Within r2SCAN+rVV10, the reaction HfCp(NMe2)3 → C11H22HfN3* + H* (by C-H scission; HfCp(NMe2)3 = (cyclopentadienyl)tris(dimethylamido)hafnium) at a full inhibitor layer of HCOOH (bound by HCOOH → CHO2* + ½ H2; 7.6 per nm²) on clean Ru(0001) (in-plane cell area 1.57 nm²) (remark: an unconfirmed saddle; the inhibitors move aside, over an unknown barrier) is found to have an interatomic distance between the reacting carbon and hydrogen atoms at the transition state of 1.69 Å, an interatomic distance between the reacting hydrogen and ruthenium atoms at the transition state of 1.84 Å and an interatomic distance between the reacting carbon and ruthenium atoms at the transition state of 3.51 Å.
The reaction HfCp(NMe2)3 → C11H22HfN3* + H* (by C-H scission; HfCp(NMe2)3 = (cyclopentadienyl)tris(dimethylamido)hafnium) at a full inhibitor layer of HCOOH (bound by HCOOH → CHO2* + ½ H2; 7.4 per nm²) on clean W(110) (in-plane cell area 1.48 nm²) was studied in r2SCAN+rVV10 (remark: the inhibitors move aside, over an unknown barrier), where its interatomic distance between the reacting carbon and hydrogen atoms at the transition state equals 1.51 Å, its interatomic distance between the reacting hydrogen and tungsten atoms at the transition state equals 1.92 Å and its interatomic distance between the reacting carbon and tungsten atoms at the transition state equals 3.31 Å.
Within r2SCAN+rVV10, the reaction SiH3(NiPr2) → C6H16NSi* + H* (by C-H scission; SiH3(NiPr2) = (diisopropylamino)silane) at a full inhibitor layer of butanethiol (bound by BuSH → C4H9S* + ½ H2; 6.1 per nm²), less one molecule per cell, on clean Cu(111) (in-plane cell area 1.48 nm²) is found to have an interatomic distance between the reacting carbon and hydrogen atoms at the transition state of 1.95 Å, an interatomic distance between the reacting hydrogen and copper atoms at the transition state of 1.75 Å and an interatomic distance between the reacting carbon and copper atoms at the transition state of 3.48 Å.
The reaction Hf(NMe2)4 → C8H23HfN4* + H* (by C-H scission; Hf(NMe2)4 = tetrakis(dimethylamido)hafnium) at a full inhibitor layer of butanal (bound by butanal → C4H7O* + H*; 3.8 per nm²), less one molecule per cell, on clean C54-TiSi2(001) surface (in-plane cell area 1.57 nm²) was studied in r2SCAN+rVV10 (remark: the inhibitors move aside, over an unknown barrier; the slab has a lower form), where its interatomic distance between the reacting carbon and hydrogen atoms at the transition state equals 1.94 Å, its interatomic distance between the reacting hydrogen and titanium atoms at the transition state equals 1.94 Å and its interatomic distance between the reacting carbon and silicon atoms at the transition state equals 3.28 Å.